{"formula": "wurtzite AlN", "sg": "P63mc", "case": "Os on Al's site, charge -2, spin 3/2, about C3v symmetry, nucleus: Os with 4 N at 2.10 to 2.21 Å, part of the defect and with the most spin", "xc": "PBEsol on HSE06 geometries", "net spin within the atom's Voronoi cell [electrons]": 1.781}
{"formula": "aqueous cleavage of the Si-Si bond of SiH(OSiH3)(SiH3)-SiH3 (a cluster model of silicon's native oxide) by OH⁻ with N(CH3)4⁺", "case": "associative mechanism, 3 additional explicit waters, preformed etchant complex at 1 mol/L", "xc": "PBE0-D3(BJ)/SMD//B3LYP-D4", "remark": "this method missed its lab check", "Gibbs free energy of the reactant complex relative to the separated reactants at 25 °C [kJ/mol]": 23.1, "Gibbs energy change from the separated reactants to the first intermediate (adduct) at 25 °C [kJ/mol]": 6.8, "relative Gibbs energy of TS2 (Si-Si cleavage, 25 °C, separated reactants = 0) [kJ/mol]": 15.3, "Gibbs free energy of the second intermediate (bond cleaved, new group on the central atom) relative to the separated reactants at 25 °C [kJ/mol]": 1.0, "ΔG(separated reactants → product complex) at 25 °C [kJ/mol]": -90.1}
{"formula": "HfO₂ film on the Si(001) substrate", "case": "O atom (bonded to 1 B at 1.33 Å and 1 Si at 1.66 Å with an angle of 145°; bonded to the added B; 0.3 Å into the Si from the interface) at a Si dangling bond (backed by two Si and one O) with B in place of the Si (charge 0; 1.1 Å into the Si from the interface) in a stack", "xc": "PBEsol ΔSCF on HSE06 geometries", "remark": "atoms' shifts narrowly missed their lab check; one small model of the interface; includes this model's interface dipole", "O 1s chemical shift from the average binding energy in the bulk-like region of the amorphous HfO₂ in the absence of the defect [eV]": 1.07, "initial-state contribution to the O 1s core-level shift relative to the mean line position inside defect-free amorphous HfO₂ [eV]": 1.00, "O 1s binding energy shift arising from final-state effects, relative to the average line inside the amorphous HfO₂ in the absence of the defect [eV]": 0.07}
{"formula": "amorphous In-Ga oxide (In:Ga = 1:1)", "case": "Ga atom (neighbours O at 1.81, 1.83, 1.83 and 1.84 Å; nearest metal Ga at 3.10 Å; 2.43 Å from the defect) at interstitial H (charge +1; as a hydroxyl; nearest metals Ga at 2.4 Å, Ga at 2.5 Å, In at 2.6 Å, In at 2.6 Å and In at 2.7 Å)", "xc": "HSE06 on r2SCAN geometries", "remark": "such values missed their lab check; a learned potential made the glass; the sign means little, as η is near 1", "gallium-71 quadrupolar coupling C_Q [MHz]": -12.8, "asymmetry parameter η of the electric field gradient tensor": 0.99}
{"formula": "In-Ga-O in the amorphous phase (In:Ga at. ratio 1:5)", "case": "Ga atom (bonded to 4 O at 1.82 to 1.90 Å) (the highest in coupling of 3 such), defect-free quenched configuration #8", "xc": "r2SCAN with semicore states", "remark": "such values missed their lab check; a learned potential made the glass", "gallium-71 quadrupolar coupling C_Q [MHz]": 23.3}
{"formula": "an intermediate of the gas-phase ligand exchange TiH3Cl + BH3 → TiH4 + BH2Cl", "case": "singlet, with both the old and the new bonds", "xc": "ωB97X-D3(BJ)", "d(Ti–Cl) for the bond broken by the reaction [Å]": 2.44, "Ti-Cl Mayer bond order (bond broken by the reaction)": 0.49, "d(B–H) for the bond broken by the reaction [Å]": 1.25, "B-H Mayer bond order (bond broken by the reaction)": 0.74, "distance between the Ti and H atoms that become bonded in the reaction [Å]": 1.99, "Mayer bond order of the Ti–H bond formed in the reaction": 0.25}
{"formula": "W(110), with half a layer of O in threefold hollows (2×1)", "case": "Si atom (in C3H9Si; bonded to 3 C, and to O of the surface) of reacted SiMe3Cl (split into C3H9Si (on O) and Cl (on W)), coverage 0.88 per nm²", "xc": "r2SCAN on r2SCAN+rVV10 geometries", "remark": "other products may be lower", "Si Bader charge (ground state) [e]": 2.88, "Bader atomic charge q(Si) in the core-hole final state, hole charge counted [e]": 2.14, "Bader electrons gained by the adsorbate upon core-hole creation (overestimates the charge transfer)": 0.43}
{"formula": "amorphous form of Ga₂O₃", "case": "12 O atoms (those within 4 Å of the defect) at an O vacancy (charge +2; the missing O was bonded to 3 Ga; nearest metals Ga at 2.0 Å, Ga at 2.2 Å, Ga at 2.6 Å, Ga at 3.1 Å and Ga at 3.4 Å)", "xc": "r2SCAN meta-GGA", "remark": "not checked against measurements; a learned potential made the glass; without the cell's charged background, about 0.2 eV higher per unit of positive charge", "average initial-state O 1s BE shift vs. the same atoms in the defect-free cell [eV]": 0.36}
{"formula": "V_Se+O near the a-Al₂O₃/1L-WSe₂ interface", "case": "1.6 Å from interface 1 in monolayer WSe₂", "xc": "r2SCAN+rVV10", "remark": "one site in one model; includes a wider rearrangement of the stack; not checked against measurements", "binding energy of O relative to a free O atom (positive if bound), charge state 0 before and after binding [eV]": 7.53, "binding energy of O relative to a free O atom (positive if bound), charge state -1 before and after binding [eV]": 6.98, "ΔE_b (positive if bound) vs. a free O atom, E_F = E_v of monolayer WSe₂ [eV]": 7.53, "E_b relative to an isolated O atom (positive if bound), E_F at midgap of monolayer WSe₂ [eV]": 7.53}
{"formula": "aqueous [Ga(C10H12N2O8)(OH)]²⁻", "case": "distorted octahedral, singlet, ligand bound by 2 amine N and 3 carboxyl O; ligand, in any protonation state: ethylenediaminetetraacetate", "xc": "ωB97M-V/SMD//B3LYP-D4 with no outer waters", "minimum Wiberg bond order between Ga and a carboxyl O of the ligand": 0.41, "highest WBI among the bonds from Ga to the ligand's carboxyl O atoms": 0.42, "Ga–ligand Wiberg bond order (amine N donor)": 0.31, "Wiberg index W_Ga–OH": 0.65}
{"formula": "niobium(III) nitride", "sg": "No. 187", "case": "chlorine diffusing interstitially, at the energy minimum Cl displaces one N atom and sits on its lattice site", "xc": "RPBE on rescaled r2SCAN geometries", "remark": "not checked against measurements; the small cell strains the interstitial, raising its energy; the small cell strains the saddle, raising its energy; a lower path may have been missed; reaching this path from the most stable site may cost more", "migration energy E_m along [001] excluding zero-point energy [eV]": 3.30, "ZPE-corrected migration barrier in the [001] direction (ZPE from r2SCAN) [eV]": 3.29}
{"formula": "the aqueous cleavage of the In-As bond of In(OH)2(H2O)-AsH2 (a cluster model of InAs) by OH⁻", "case": "4 further explicit waters, etchant at 1 mol/L, hydrolysis", "xc": "ωB97M-V/C-PCM//B3LYP-D4", "remark": "this method missed its lab check; includes the metal's uptake of water; the metal may hold too few waters", "Gibbs free energy of the reactant complex relative to the separated reactants at 25 °C [kJ/mol]": -64.5, "Gibbs energy of the first transition state relative to the separated reactants, In-As breaks, 25 °C [kJ/mol]": 35.0, "ΔG_INT relative to infinitely separated reactants (bond cleaved, no new group besides water bound to the metal), 25 °C [kJ/mol]": 30.0, "Gibbs free energy of the second transition state (H transfer) relative to the separated reactants at 25 °C [kJ/mol]": 44.1, "ΔG(separated reactants → product complex) at 25 °C [kJ/mol]": -1.6}
{"formula": "gallium mononitride", "sg": "No. 186", "case": "(101̄0) cleavage through a layer of substitutional B on Ga sites, WZ phase, B coverage of the plane 1.51 nm⁻² = 1 per 4 primitive surface cells, cell charge q = 0, interlayer distance at the cut 1.84 Å, both surfaces Ga–N terminated", "xc": "r2SCAN meta-GGA", "remark": "not checked against measurements", "change in the work of rigid separation from the pure host value, per boron atom [eV]": 0.20, "σ_max of the rigid traction–separation curve [GPa]": 38.2, "peak traction change Δσ_max/σ_max,0 relative to the pure crystal [%]": 2.2}
{"formula": "bilayer of H-MoSeTe (Se-Mo-Te from the bottom) on H-MoSeTe (Te-Mo-Se from the bottom) with its upper layer shifted 7/12 of the cell's long diagonal from AbA AcA stacking", "case": "sites lettered from the bottom, anions in capitals, AbA BaB is at 1/3", "xc": "r2SCAN+rVV10", "remark": "not checked against measurements", "ΔE_tot w.r.t. AbA BaB stacking [meV per unit cell]": 17.02, "van der Waals gap (distance between facing atomic planes) [Å]": 3.261}
{"formula": "ZB ZnO containing hafnium dopants on 4.17% of cation sites and compensating cation vacancies at a site fraction of 4.17%", "case": "fully relaxed, single Zn₄₄Hf₂O₄₈ SQS", "xc": "HSE06 on r2SCAN+rVV10 geometries", "remark": "not checked against measurements", "valence-band-edge shift from the wurtzite phase, referenced to the anions [eV]": -0.01, "conduction-band offset relative to the wurtzite phase, aligned at the anions [eV]": -0.12}
{"formula": "clean (0001) surface of ruthenium", "case": "N atom (bonded to 2 C and Mo, and to Ru of the surface) of intact adsorbed Mo(NtBu)2(NMe2)2, surface concentration Γ = 0.63 nm⁻²", "xc": "r2SCAN+rVV10", "remark": "partly dissociated, with a bond stretched by over 18%", "distance from N to its nearest bonded C neighbour [Å]": 1.45, "longest N–C bond [Å]": 1.46, "N–Mo bond length [Å]": 2.43, "adsorbate–surface N–Ru bond length [Å]": 2.12, "height along the surface normal, measured from the adsorbate-free slab's topmost heavy atom [Å]": 2.2}
{"formula": "interstitial Ag atom in amorphous hydrogenated silicon nitride, a-SiN:H, containing 20 at.% H", "case": "net charge +1, Fermi energy at midgap, cell average over ground-state sites", "xc": "r2SCAN+rVV10 on r2SCAN geometries", "remark": "not checked against measurements; the glass is a bond-switching model; the glass settled further in some cells; the guest binds to a flaw of the glass in some cells", "formation energy in the Ag-rich limit (bulk Ag reference) [eV]": 1.53, "solution energy relative to a free Ag atom [eV]": -1.64}
{"formula": "hydroxylated α-Al2O3(0001), with 15.3 bridging OH per nm²", "case": "band of the Al-O stretch of OH bonded to two Al (the higher in wavenumber of 2 such; 3 modes per cell) at the reacting site after the step O-H* + Hf(MeCp)2Me(OMe) → O-Hf(MeCp)2(OMe)* + CH4, 1.4 nm² cell", "xc": "DFT (PBEsol)", "remark": "not checked against measurements; the product may have lower forms; rough, from few k-points", "infrared band strength per cell, summed over the two in-plane axes [km/mol]": 1000}
{"formula": "periclase (magnesium monoxide)", "case": "gold atom occupying a magnesium lattice site, M_tot = 0 μ_B at q = +3, M_tot = 1 μ_B at q = +2", "xc": "HSE06 hybrid DFT", "ε(3+/2+) − E_v [eV]": 0.75, "E_c − ε(3+/2+) [eV]": 5.79}
{"formula": "N_O near the a-Al₂O₃/a-InGa₃Zn₂O₈ interface", "case": "distance from interface 1 into the amorphous InGa₃Zn₂O₈: 6.3 Å", "xc": "HISS", "remark": "one site in one model; a metastable level in HSE06; the glass itself may hold the carrier; includes a wider rearrangement of the stack; its depth differs with its charge; the same calculation in HSE06 missed its lab check", "(+2/+1) charge transition level above the VBM of amorphous InGa₃Zn₂O₈ [eV]": 2.82}
{"formula": "gas-phase dissociation Y(NEtMe)2(OH) → Y(NEtMe)2 + OH", "xc": "ωB97M-V//ωB97X-D3(BJ)", "remark": "not checked against measurements", "0 K bond dissociation energy [eV]": 5.49}
{"formula": "amorphous 5:1:6 indium-gallium-zinc oxide", "case": "O atom (neighbours In at 2.03 Å (which has 5 O), In at 2.05 Å (5 O), In at 2.24 Å (6 O)), melt-quench model no. 6, without defects, 1 eV smearing, energy calibration from the experimental ZnO peak position", "xc": "r2SCAN with a full core hole", "remark": "such values missed their lab check; a learned potential made the glass", "oxygen K-edge XAS onset (0.25 Mb cross-section threshold) [eV]": 531.08, "O K-edge XAS centroid (528–548 eV) [eV]": 537.99, "O K-edge XANES peak energy (peak 1 of 3) [eV]": 532.6, "energy of the 2nd of 3 peaks in the O K-edge XANES [eV]": 537.4, "energy of the 3rd of 3 peaks in the O K-edge XAS spectrum [eV]": 543.2}
{"formula": "Si vacancy with added H near the interface of HfO2/SiO2 on Si(001)", "case": "3.0 Å below the upper SiO₂/Si(001) interface (interface 1), in the Si", "xc": "r2SCAN meta-GGA", "remark": "one site in one model; a nearby site is lower; a lower state of another sort isn't counted; not checked against measurements", "binding energy of H relative to a free H atom (positive if bound), charge state +1 before and after binding [eV]": 3.32, "binding energy of H relative to a free H atom (positive if bound), charge state 0 before and after binding [eV]": 3.35, "binding energy of H relative to a free H atom (positive if bound), charge state -1 before and after binding [eV]": 3.17, "energy gained on binding a free hydrogen atom when the Fermi level lies at the valence band maximum of silicon [eV]": 3.32, "H binding energy with respect to the isolated atom, Fermi energy at the centre of the Si band gap (positive if binding is favourable) [eV]": 3.32}
{"formula": "a free-standing (111) film of 5 cation layers cut from cubic (Fm-3m) ZrO2", "case": "at +3% biaxial strain, bare, held to its symmetry", "xc": "r2SCAN on r2SCAN+rVV10 geometries", "remark": "not checked against measurements; keeps its phase only while its symmetry is held", "surface formation energy (mean of both faces, relative to the equally strained crystal) [J/m2]": 1.28, "energy above the unstrained bulk P21/c phase [meV per cation]": 593.7, "absolute difference in E_vac between the top and bottom surfaces [eV]": 0.00}